Pt5Y2Si2 in No. 123 was studied in vdW-DF3-opt2, where its formation energy from the elements equals -1.10 eV atom⁻¹. CuPo in No. 216 was studied in HSE06, where its formation energy from the elements equals 0.13 eV atom⁻¹. ZrTiLa4O10 in No. 38 was studied in r2SCAN, where its formation energy from the elements equals -3.64 eV atom⁻¹. AgCuLa2Ba2O8 in No. 38 was studied in r2SCAN, where its formation energy from the elements equals -2.35 eV atom⁻¹. Within rev-vdW-DF2, C14H4S12 in No. 4 (remark: doubtful: it includes the strain energy of another functional's geometry) is found to have a formation energy from the elements of 0.26 eV atom⁻¹. Within PBEsol+D3(BJ), C2H12Ga2N2 in No. 14 (remark: doubtful: it includes the strain energy of another functional's geometry) is found to have a formation energy from the elements of -0.18 eV atom⁻¹. Sn2TaZr3 in No. 164 was studied in PBEsol, where its formation energy from the elements equals -0.40 eV atom⁻¹. SbInF6 in R-3 was studied in SCAN (remark: doubtful: it includes the strain energy of another functional's geometry), where its formation energy from the elements equals -2.54 eV atom⁻¹. Within LDA, H3Se2 in No. 1 (remark: doubtful: it includes the strain energy of another functional's geometry) is found to have a formation energy from the elements of -0.02 eV atom⁻¹. Zr3Ba4Se10 in No. 139 was studied in SevenNet-l3i5 (machine-learned potential), where its formation energy from the elements equals -1.66 eV atom⁻¹. PbHgBeSe4 in No. 39 was studied in MACE-MPA-0 (machine-learned potential), where its formation energy from the elements equals -0.28 eV atom⁻¹. Within r2SCAN, SnPtZr6 in No. 200 is found to have a formation energy from the elements of -0.52 eV atom⁻¹. Within PET-OMAD-S (machine-learned potential), Pb5Cu4Y2 in No. 139 is found to have a formation energy from the elements of -0.11 eV atom⁻¹. Co2ZrMg in No. 225 was studied in RPA@r2SCAN, where its formation energy from the elements equals -0.14 eV atom⁻¹. Within RPA@r2SCAN, InHfSe2 in No. 166 is found to have a formation energy from the elements of -1.01 eV atom⁻¹. Sn4ZrS7Se3 in No. 156 was studied in HSE06 (remark: doubtful: it includes the strain energy of another functional's geometry), where its formation energy from the elements equals -0.64 eV atom⁻¹.